{"formula": "C6H23N3NiO7Te", "sg": "P-1", "xc": "PBEsol+SOC", "remark": "doubtful", "hole eff. mass (directional harmonic avg.) [m0]": 7.676}
{"formula": "C2As2F12N2Te4", "sg": "No. 14", "case": "at 3 GPa", "xc": "rVV10", "remark": "doubtful", "hole eff. mass (directional harmonic avg.) [m0]": 1.857}
{"formula": "MgSn3O4", "sg": "No. 99", "case": "at 0.5 GPa", "xc": "rev-vdW-DF2", "hole eff. mass (directional harmonic avg.) [m0]": 0.969}
{"formula": "In2O3", "sg": "Cmc21", "case": "-3% biaxial strain in the (001) plane", "xc": "HSEsol", "remark": "doubtful", "hole eff. mass (directional harmonic avg.) [m0]": 2.363}